When C3Te2 in Cmce (under 8 GPa pressure) is calculated with DFT (LDA), the density of states within about 0.4 eV of the Fermi level is 0.394 states/eV per atom.
We ran revTPSS on ZrNb2Si2C5 in P3m1 (ordered P3m1 structure with 30% unlike-atom pairs) and found that its density of states within about 0.4 eV of the Fermi level is 0.299 states/eV per atom.
We ran DFT (LDA) on Co6LiZnGa4 in I4/mmm and found that its density of states within about 0.4 eV of the Fermi level is 0.923 states/eV per atom.
When LaY2O4 in Cmcm (biaxially strained by +1.5% in the (001) plane) is calculated with DFT (r2SCAN) (remark: doubtful: the average over energy may be far from the value at the Fermi level itself, and can even change the other way), the density of states within about 0.4 eV of the Fermi level is 0.249 states/eV per atom.
When Y2C3 in I-43d (-2% uniaxial strain along [110]) is calculated with mBEEF, the density of states within about 0.4 eV of the Fermi level is 0.277 states/eV per atom, the energy relative to the unstrained cell is -1.773 meV/atom and the uniaxial stress, positive in tension is -2.675 GPa.
When MoSeTe in P1 is calculated with DFT (LDA), the density of states within about 0.4 eV of the Fermi level is 0.346 states/eV per atom.
We ran DFT (PBEsol) on Na3Li3Zn2NiO6 in P31m (remark: doubtful: the average over energy may be far from the value at the Fermi level itself, and can even change the other way) and found that its density of states within about 0.4 eV of the Fermi level is 0.256 states/eV per atom.
We ran N12 on HfSc5Ru8In2 in P2/m (remark: doubtful: the cell isn't fully relaxed) and found that its density of states within about 0.4 eV of the Fermi level is 0.842 states/eV per atom.
We ran DFT (LDA) on Li4CrFe3O8 in P2/m and found that its density of states within about 0.4 eV of the Fermi level is 0.743 states/eV per atom, its spin polarisation near the Fermi level is 5.81 % and its largest spin moment on one atom is 3.656 μB.
We ran r2SCAN+SOC on Sc4Hf2TlIn in P4/mmm (biaxially strained by +0.75% in the (001) plane) and found that its density of states within about 0.4 eV of the Fermi level is 0.945 states/eV per atom.
When TiCuAgF8 in P3m1 (at 16 GPa) is calculated with DFT (LDA) (remark: doubtful), the density of states within about 0.4 eV of the Fermi level is 0.507 states/eV per atom and the largest spin moment on one atom is 0.000 μB.
When PuAl2 in Cmmm is calculated with DFT (PBEsol) (remark: doubtful: the average over energy may be far from the value at the Fermi level itself, and can even change the other way), the density of states within about 0.4 eV of the Fermi level is 1.794 states/eV per atom.
When TiTa2W8 in C2/m is calculated with SOGGA11, the density of states within about 0.4 eV of the Fermi level is 0.547 states/eV per atom.
When YNiS3 in Pnma (biaxially strained by -2% in the (001) plane) is calculated with DFT (r2SCAN), the density of states within about 0.4 eV of the Fermi level is 0.429 states/eV per atom.
When SrCa3Ir2Ag2N2 in Cmmm is calculated with hybrid DFT (HSE06), the density of states within about 0.4 eV of the Fermi level is 0.327 states/eV per atom.
We ran DFT (r2SCAN) on Hf8Ni4As3P in Cm (biaxially strained by +1.5% in the (001) plane) and found that its density of states within about 0.4 eV of the Fermi level is 0.615 states/eV per atom, its energy relative to the unstrained cell is 7.068 meV/atom and its mean in-plane stress, positive in tension is 4.294 GPa.
We ran r2SCAN+SOC on Cu4Ba2SrCaBi4 in C2/m and found that its density of states within about 0.4 eV of the Fermi level is 0.183 states/eV per atom.
When Ca4Fe4P4CN3 in I4mm is calculated with hybrid DFT (HSE06), the density of states within about 0.4 eV of the Fermi level is 0.191 states/eV per atom.
When TiNbCu4Al2 in P4/mmm ((001) plane strained biaxially by +2%, remaining dimensions unchanged) is calculated with DFT (r2SCAN), the density of states within about 0.4 eV of the Fermi level is 0.513 states/eV per atom, the spin polarisation near the Fermi level is 4.50 %, the largest spin moment on one atom is 0.758 μB and the mean in-plane stress, positive in tension is 5.770 GPa.
We ran DFT (PBEsol) on Pt3AgAu in P1 and found that its density of states within about 0.4 eV of the Fermi level is 0.887 states/eV per atom and its energy relative to the Cm order is -0.421 meV/atom.
When Ga3B5N6Sb2 in Pm (under 2.5 GPa pressure) is calculated with DFT (LDA), the density of states within about 0.4 eV of the Fermi level is 0.147 states/eV per atom.
We ran DFT (LDA) on Zr4S2Se5Te in P3m1 (biaxially strained by -1.5% in the (0001) plane) and found that its density of states within about 0.4 eV of the Fermi level is 0.213 states/eV per atom.
When CrAu2 in I4/mmm (uniaxially strained by +2.4% along [001]) is calculated with r2SCAN+rVV10, the density of states within about 0.4 eV of the Fermi level is 0.504 states/eV per atom, the largest spin moment on one atom is 3.767 μB, the orbital moment of the most magnetic element is -0.040 μB, the energy relative to the unstrained cell is 4.037 meV/atom and the uniaxial stress, positive in tension is 3.151 GPa.
When Ga5AlN2As4 in Cm (+3% uniaxial strain along [001], other dimensions held) is calculated with DFT (PBEsol), the density of states within about 0.4 eV of the Fermi level is 0.053 states/eV per atom, the energy relative to the unstrained cell is 7.988 meV/atom and the uniaxial stress, positive in tension is 4.841 GPa.
When MgPd4Zn2Ga in Cmmm (under 4 GPa pressure) is calculated with DFT (PBEsol), the density of states within about 0.4 eV of the Fermi level is 0.293 states/eV per atom.
When AlB5N3Sb3 in Amm2 (cell parameters taken from AlB5N3As3) is calculated with rev-vdW-DF2 (remark: doubtful), the density of states within about 0.4 eV of the Fermi level is 0.273 states/eV per atom.
We ran DFT (r2SCAN) on RhCo3Ni2Ga6 in I4/mmm (biaxially strained by -1.5% in the (110) plane) and found that its density of states within about 0.4 eV of the Fermi level is 0.341 states/eV per atom, its spin polarisation near the Fermi level is 9.69 %, its largest spin moment on one atom is 1.145 μB, its energy relative to the unstrained cell is 3.255 meV/atom and its mean in-plane stress, positive in tension is -2.710 GPa.
When Ge7SiC4 in P3m1 is calculated with HSE12, the density of states within about 0.4 eV of the Fermi level is 0.119 states/eV per atom.
We ran BEEF-vdW on U3O8 in Cmmm (started as Cmmm) (remark: doubtful) and found that its density of states within about 0.4 eV of the Fermi level is 0.490 states/eV per atom and its spin polarisation near the Fermi level is 92.06 %.
We ran rev-vdW-DF2 on Ti3SnSe3Te5 in P3m1 and found that its density of states within about 0.4 eV of the Fermi level is 0.656 states/eV per atom.
When AgIn5 in I4/mcm (under 2 GPa pressure) is calculated with DFT (PBEsol), the density of states within about 0.4 eV of the Fermi level is 0.357 states/eV per atom.
We ran DFT (r2SCAN) on TiWAl10 in P312 (biaxially strained by +1% in the (0001) plane) and found that its density of states within about 0.4 eV of the Fermi level is 0.383 states/eV per atom and its spin polarisation near the Fermi level is -20.91 %.